Simulation summary

Pd3Se2 in R32 / optB86b-vdW / density of states N(E) averaged over approximately E_F ± 0.2 eV 0.386 states/eV per atom
AlZn2Nb in P4/mmm / HSE06 hybrid DFT / theoretical bandgap energy 0.0 eV